DFT results

crystal & system & theory & remark & result \\
\hline
baddeleyite (zirconia) & antimony substitutional on zirconium, Δμ$_{i}$ = 0 for all elements, relative to the elemental phases & hybrid DFT (HSE06) & a hybrid suits this metal reservoir poorly; not checked against measurements & formation energy with Fermi level in mid gap 7.25 eV; most stable charge with Fermi level in mid gap 1 e; formation energy with Fermi level at valence band top (charge +1) 4.62 eV; formation energy with Fermi level at valence band top (charge -1) 10.98 eV \\
a-Al$_{2}$O$_{3}$ (7.2 OH/nm²) & Mo(C6H6)2 adsorbed on a full inhibitor layer of aniline (bound by aniline + OH* → C6H6N* + H2O; 4.5 per nm²), 1.11 nm² of surface per supercell & rev-vdW-DF2//r2SCAN+rVV10 & not checked against measurements; a structure isn't fully relaxed; one patch of a glass that a learned potential made; the slab has a lower form & molecular adsorption energy (negative if bound) -0.50 eV \\